{"formula": "surface reaction NH2NH_ads → NH2N_ads + H_ads on single-crystal Rh(100)", "xc": "harmonic transition-state theory on r2SCAN+rVV10//rev-vdW-DF2", "remark": "the same calculation in rev-vdW-DF2 missed its lab check on barriers", "200 °C forward rate constant, log10(k/s⁻¹)": 4.0, "300 °C forward rate constant, log10(k/s⁻¹)": 5.8, "400 °C forward rate constant, log10(k/s⁻¹)": 7.1, "lg(k_rev/s⁻¹) at 300 °C, site-normalised, unit coverages": 2.4}
{"formula": "surface reaction CH3CH2CH2CH3_ads → CH3CH2CH2CH2_ads + H_ads on single-crystal Ir(100)", "xc": "harmonic transition-state theory on r2SCAN+rVV10//rev-vdW-DF2", "remark": "the same calculation in rev-vdW-DF2 missed its lab check on barriers", "200 °C forward rate constant, log10(k/s⁻¹)": 9.7, "300 °C forward rate constant, log10(k/s⁻¹)": 10.2, "400 °C forward rate constant, log10(k/s⁻¹)": 10.5, "lg(k_rev/s⁻¹) at 300 °C, site-normalised, unit coverages": 5.5, "log₁₀ of the surface reaction probability per collision from the gas phase at 300 °C": -0.1}